Computed values

Formula & System & Theory & Remark & Smallest principal component of the static permittivity tensor & Second-largest principal static dielectric constant & Largest principal static dielectric constant \\
\hline
Ge-doped BaZrO3 perovskite (1 Ge replacing Zr per 8 f.u.) & stress-free, space group Pm-3m, pseudocubic axes a ≤ b ≤ c, single domain at 0 K and fixed strain & r2SCAN+rVV10 with PBEsol's Born charges and ε∞ & this method missed its lab check; its symmetry isn't settled & 47.9 & 47.9 & 47.9 \\
rock-salt-structured MgO with 2 Ti-for-Mg substitutions and 2 Mg vacancies among 16 formula units & most stable configuration found, fully relaxed (zero stress), space group C2/m, a ≤ b ≤ c in pseudocubic setting, single domain, clamped, 0 K & PBEsol & the same calculation in r2SCAN+rVV10 missed its lab check; r2SCAN+rVV10 misses the rise in permittivity seen in real (Be,Mg)O films & 11.3 & 17.1 & 21.3 \\